Compound & Symmetry & Method & Net moment [μB per atom] \\
\hline
AgSi2AsP2 & Imm2 & r²SCAN & 0.00 \\
LaAuPb & P63mc & r²SCAN & 0.00 \\
triclinic W$_2$La$_2$O$_9$ & - & r²SCAN & 0.00 \\
rhombohedral ScY$_3$O$_6$ & R-3 & r²SCAN & 0.00 \\